Calculated properties

With r²SCAN+rVV10, we obtain for Gd-doped layered hexagonal Ga0.75Sc0.25N (16.7% of cation sites, layers held flat) (no applied stress, one SQS realization with cell contents Ga28Sc12Gd8N48) (remark: not checked against measurements) a lattice constant a of 3.536 Å and a lattice constant c of 4.683 Å.
With r²SCAN ΔSCF on r²SCAN+rVV10 geometries, we obtain for a surface Ru atom (bonded to 9 Ru, and to N and Ta of the adsorbate; 0.2 Å above the adsorbate-free surface's top heavy atom) beside intact adsorbed Ta(NMe2)5 on bare Ru(0001) surface (θ = 0.99 nm⁻²) (remark: its lab check passed, but had no case like this; at best metastable, as a reacted form is lower) a core-level Ru 3d5/2 binding energy (from the Fermi level, calibrated to one measured line) of 279.78 eV, a core-level Ru 3d5/2 binding-energy shift (relative to the substrate's own line) of -0.22 eV, an initial-state part of the Ru 3d5/2 shift (relative to the substrate's own line) of -0.24 eV and a final-state (screening) part of the Ru 3d5/2 shift (relative to the substrate's own line) of 0.02 eV.
Calculations on atomic F adsorbed on 4H-SiC(000-1), with one H on each top C atom (θ = 1.02 nm⁻²) with r²SCAN+rVV10 (remark: a bond of the surface opens) yield a deformation energy of the surface of 3.84 eV, an interaction energy of the deformed adsorbate and surface of -6.79 eV, a nonlocal dispersion term of the adsorption energy of -0.03 eV, a zero-point energy change on adsorption of 0.07 eV and a highest harmonic wavenumber of the adsorbate of 785 cm-1.
Calculations on the gas-phase reaction HfCpCl3 + cyclo[NHSiH2NHSiH2] → Hf(cyclo[NSiH2NHSiH2])Cl3 + CpH (second reactant: a molecular model of a silazane ring of two Si; surface modeled: silicon nitride) with PW6B95-D3(BJ)//ωB97X-D3(BJ) (remark: not checked against measurements; a structure keeps a stray imaginary mode) yield an activation enthalpy at 298 K (from separated reactants, singlet path) of 111.5 kJ/mol.